## Ni2AuIn (space group P4/mmm), on the lattice of Pd2AuIn
r2SCAN-L results
remark: doubtful
average v_F: 2.561 10⁵ m/s

## Pt₂MgGa (space group P4/mmm, #123), at the lattice parameters of Pt₂AgGa
LDA results
remark: doubtful
average v_F: 8.974 10⁵ m/s